DFT results

PET-OMAD-S (machine-learned potential) gives Ag2 Au1 Sn1 (space group C2/m) an average volume per atom of 18 Å³ per atom.